Calculated properties

Ge_Ta substitutional defect in amorphous Ta₅₀Si₂₀N₃₀, mean over sites
functional: PBEsol on r2SCAN geometries
remark: not checked against measurements; a learned potential made the glass; only 2 sites gave a value; sites were chosen for an easy hop of the host's atom
Em into a neighbouring V_Ta: 0.67 eV

Be on Ta's site in amorphous TaB2, mean over sites
functional: PBEsol on r2SCAN geometries
remark: not checked against measurements; a learned potential made the glass; some hops end in hardly any well; only 2 sites gave a value; sites were chosen for an easy hop of the host's atom
Em into a neighbouring V_Ta: 0.52 eV